{"compound": "MoAlGe", "space_group": "P3212, trigonal", "method": "DFT-r2SCAN", "density of states at the Fermi level [per eV per atom]": 0.65}
{"compound": "La8NiIn3", "space_group": "P63mc, hexagonal", "method": "DFT-r2SCAN", "density of states at the Fermi level [per eV per atom]": 0.75}
{"compound": "Pt14CuIn", "space_group": "Amm2, orthorhombic", "method": "DFT-r2SCAN", "density of states at the Fermi level [per eV per atom]": 1.30}
{"compound": "Sr3In2Si2", "space_group": "Immm", "method": "DFT-r2SCAN", "density of states at the Fermi level [per eV per atom]": 0.26}
{"compound": "La2PtZn3", "space_group": "Pmm2, orthorhombic", "method": "DFT-r2SCAN", "density of states at the Fermi level [per eV per atom]": 0.65}
{"compound": "RhPd6Pt5", "space_group": "Immm, orthorhombic", "method": "DFT-r2SCAN", "density of states at the Fermi level [per eV per atom]": 1.33}
{"compound": "InGa2", "space_group": "I4/mmm, tetragonal", "method": "DFT-r2SCAN", "density of states at the Fermi level [per eV per atom]": 0.38}
{"compound": "CrRhPt", "space_group": "C2/m", "method": "DFT-r2SCAN", "density of states at the Fermi level [per eV per atom]": 0.64}